{"formula": "a-GaZnO (Ga:Zn = 2:1)", "case": "Zn atom (neighbours O at 1.91, 1.95, 2.05 and 2.09 Å; nearest metal Ga at 2.85 Å; 5.24 Å from the defect) at an O vacancy holding one H (charge 0; as H on metal; the missing O was bonded to 2 Ga and 1 Zn; nearest metals Ga at 1.7 Å, Ga at 2.1 Å, Zn at 2.2 Å, Ga at 3.1 Å and Ga at 3.3 Å)", "xc": "LAK on r²SCAN geometries", "remark": "not checked against measurements; a learned potential made the glass; it may ionize in a larger cell; the isotropic part lacks core polarization; this form is never the stable one in HSE06", "contact hyperfine coupling to the Zn-67 nucleus [MHz]": 15.3, "smallest-magnitude principal value of the ⁶⁷Zn hyperfine tensor [MHz]": 14.3, "intermediate-magnitude principal component of the zinc-67 hyperfine interaction [MHz]": 14.7, "zinc-67 principal hyperfine parameter A of largest magnitude [MHz]": 17.0}
{"formula": "solid Mo(C7H7O2)(allyl)(CO)2 (C7H7O2 has SMILES COC([O-])=C1C=CC=C1)", "case": "molecular crystal, space group C2/c, 4 formula units per primitive cell", "xc": "r²SCAN+rVV10//rev-vdW-DF2", "remark": "the same calculation in rev-vdW-DF2 missed its lab check on differences between like compounds", "sublimation energy at 0 K without ZPE [kJ/mol]": 126.0, "subl. enthalpy (298 K, ΔE_static − 2RT approximation) [kJ/mol]": 121.1}
{"formula": "a-InZnO (In:Zn = 1:5)", "case": "O atom (bonded to 1 In and 3 Zn; to 4 Zn without the defect; 2.11 Å from the defect) at an O vacancy (charge +2; the missing O was bonded to 2 In and 2 Zn; nearest metals In at 1.8 Å, Zn at 2.2 Å, Zn at 2.5 Å, In at 2.9 Å and Zn at 3.2 Å)", "xc": "LAK on r²SCAN geometries", "remark": "such values missed their lab check; a learned potential made the glass", "NQCC C_Q for ¹⁷O [MHz]": -3.41}
{"formula": "NiSi", "sg": "Pnma", "case": "Nb on Si's site", "xc": "RPBE + defect scattering theory", "remark": "not checked against measurements", "direction-averaged residual resistivity per atomic percent in the dilute limit [μΩ cm per at.%]": 35.0}
{"formula": "a-SiO2 with a surface OH coverage of 4.1 per nm²", "case": "reaction O-[C4H12NSi]* + Ru(EtCp)2 → O-Ru(EtCp)* + [C4H12NSi]EtCp (Ru(EtCp)2 = bis(ethylcyclopentadienyl)ruthenium) at a full inhibitor layer of bis(dimethylamino)dimethylsilane (bound by SiMe2(NMe2)2 + H* → SiC4H12N* + C2H7N; 2.1 per nm²), lateral cell area: 1.45 nm²", "xc": "HSE06-D3(BJ)//r²SCAN+rVV10", "remark": "not checked against measurements; from a constrained structure, not a true saddle; one patch of a glass that a learned potential made; the slab has a lower form", "apparent barrier (transition state vs. separated reactants) [eV]": 3.63, "energy barrier with respect to the adsorbed state [eV]": 4.48}
{"formula": "bare (010) surface of β-Ga2O3", "case": "reaction GaCl3* + pyridine(g) → GaCl3(py)* (py = pyridine) at a top Ga atom (originally bonded to 3 O), lateral cell area of 1.37 nm²", "xc": "r²SCAN+rVV10", "remark": "not checked against measurements; a state may be metastable; the surface is metastable, as it has a lower form", "ligand uptake energy (negative = exothermic) [eV]": -0.91}
{"formula": "Pt on W's site in amorphous W2N", "case": "mean over sites", "xc": "DFT-r2SCAN", "remark": "a learned potential made the glass", "Bader partial charge of platinum [e]": -1.14, "Bader volume of Pt [Å³]": 19.1, "magnetic moment of Pt [Bohr magnetons]": 0.0, "shortest interatomic distance from Pt [Å]": 2.47}
{"formula": "gas-phase dissociation GaMe(iBu) → Ga(iBu) + CH3", "xc": "CCSD(T)//ωB97X-D3(BJ)", "remark": "not checked against measurements", "bond cleavage energy at 0 K [eV]": 1.44}